Simulation summary

At the r²SCAN level, the rhenium–vacancy pair in Au (lowest-energy state along the hop path) shows a local moment on the solute of 2.2 μB and a change in the total moment from the defect of 3.0 μB.

At the GGA-PBEsol level, the tantalum–vacancy pair in Ni (lowest-energy state along the hop path) shows a local moment on the solute of -0.2 μB and a change in the total moment from the defect of -5.0 μB.

According to GGA-PBEsol, antimony on a lattice site in fcc Co has a local moment on the solute of -0.1 μB and a change in the total moment from the defect of -4.2 μB.